DFT results

Ba$_{3}$SrSn$_{2}$O$_{8}$ (space group Cm) by DFT-PBEsol => theoretical density 6.458 g/cm3, mean NN distance 2.203 Å, lattice parameter a 13.01 Å, b 5.842 Å, lattice parameter c 5.854 Å, interaxial angle β in the conventional cell 90.13 degrees
RuOs$_{2}$P$_{12}$ (space group P$\bar{1}$) by DFT-r2SCAN => theoretical density 6.050 g/cm3, mean NN distance 2.209 Å, lattice parameter a 4.726 Å, b 7.172 Å, lattice parameter c 7.563 Å, mean interatomic distance between osmium and its 6 nearest neighbouring atoms 2.379 Å
Cd$_{10}$S$_{2}$Te$_{3}$Se$_{5}$ (space group Pm) by DFT-r2SCAN => theoretical density 5.444 g/cm3, mean NN distance 2.652 Å, lattice parameter a 7.594 Å, b 4.401 Å, lattice parameter c 18.11 Å, interaxial angle β in the conventional cell 97.86 degrees
Ca$_{3}$MgTi$_{4}$O$_{12}$ (space group Pm) by DFT-HSE06 => theoretical density 4.024 g/cm3, mean NN distance 1.964 Å, lattice parameter a 5.300 Å, b 7.580 Å, lattice parameter c 5.425 Å, interaxial angle β in the conventional cell 91.21 degrees
Mg$_{2}$SeBr$_{2}$ (space group C2/m) by r²SCAN+D3(BJ) => theoretical density 3.983 g/cm3, mean NN distance 2.678 Å, mean interatomic distance between bromine and its 3 nearest neighbouring atoms 2.668 Å
HfRh$_{3}$In$_{2}$ (space group Cmmm) by DFT-r2SCAN => theoretical density 11.88 g/cm3, mean NN distance 2.757 Å, lattice parameter a 4.447 Å, b 13.32 Å, lattice parameter c 6.766 Å, mean interatomic distance between hafnium and its 8 nearest neighbouring atoms 2.750 Å
CaMgHg$_{2}$As$_{2}$ (space group P1) by DFT-PBEsol => theoretical density 7.152 g/cm3, mean NN distance 2.732 Å, mean interatomic distance between calcium and its 9 nearest neighbouring atoms 3.130 Å, mean interatomic distance between magnesium and its 9 nearest neighbouring atoms 3.127 Å
Ta$_{3}$NbC$_{5}$ (space group Cm) by DFT-r2SCAN => theoretical density 10.60 g/cm3, mean NN distance 2.153 Å, lattice parameter a 9.973 Å, b 4.378 Å, lattice parameter c 7.052 Å, interaxial angle β in the conventional cell 134.9 degrees
Ta5VFeIr (space group Pmm2) by DFT-r2SCAN => theoretical density 15.61 g/cm3, mean NN distance 2.573 Å, lattice parameter a 5.058 Å, b 5.076 Å, lattice parameter c 4.986 Å, mean interatomic distance between vanadium and its 14 nearest neighbouring atoms 2.928 Å
Mn$_{8}$GaGe$_{3}$ (space group Amm2) by DFT-r2SCAN => theoretical density 6.504 g/cm3, mean NN distance 2.574 Å, lattice parameter a 5.320 Å, b 5.313 Å, lattice parameter c 13.13 Å, mean interatomic distance between germanium and its 9 nearest neighbouring atoms 2.633 Å
CoNiMn$_{2}$ (space group P4/mmm) by DFT-r2SCAN => theoretical density 7.875 g/cm3, mean NN distance 2.498 Å, mean interatomic distance between nickel and its 8 nearest neighbouring atoms 2.498 Å, mean interatomic distance between cobalt and its 8 nearest neighbouring atoms 2.498 Å
Cr$_{2}$Ni$_{5}$Rh (space group I4/mmm) by DFT-r2SCAN => theoretical density 9.035 g/cm3, mean NN distance 2.522 Å, lattice parameter a 5.044 Å, lattice parameter c 7.228 Å, mean interatomic distance between rhodium and its 12 nearest neighbouring atoms 2.533 Å, mean interatomic distance between nickel and its 12 nearest neighbouring atoms 2.533 Å
Ag$_{3}$AuGa$_{3}$ (space group Amm2) by DFT-r2SCAN => theoretical density 10.04 g/cm3, mean NN distance 2.844 Å, lattice parameter a 4.026 Å, b 4.154 Å, lattice parameter c 28.87 Å, mean interatomic distance between silver and its 12 nearest neighbouring atoms 2.903 Å
Ir$_{4}$CuAlGa$_{2}$ (space group Amm2) by DFT-r2SCAN => theoretical density 15.41 g/cm3, mean NN distance 2.569 Å, lattice parameter a 5.997 Å, b 5.992 Å, lattice parameter c 11.98 Å, mean interatomic distance between gallium and its 8 nearest neighbouring atoms 2.594 Å
La$_{4}$H$_{3}$F$_{9}$ (space group Cm) by DFT-HSE06 => theoretical density 5.581 g/cm3, mean NN distance 2.407 Å, lattice parameter a 16.31 Å, b 4.066 Å, lattice parameter c 7.307 Å, interaxial angle β in the conventional cell 116.4 degrees
La$_{2}$Co$_{5}$IrRh$_{4}$ (space group C2/m) by DFT-PBEsol => theoretical density 10.55 g/cm3, mean NN distance 2.562 Å, lattice parameter a 9.959 Å, b 8.369 Å, lattice parameter c 5.098 Å, interaxial angle β in the conventional cell 119.4 degrees